First-principles data

Nb2PtPd (I4/mmm) was studied in DFT (PBEsol), where its bulk resistivity at room temperature equals 11.0 μΩ-cm. Within r2SCAN meta-GGA, NbWMoC3 (Amm2) is found to have a bulk resistivity at room temperature of 29.8 μΩ-cm.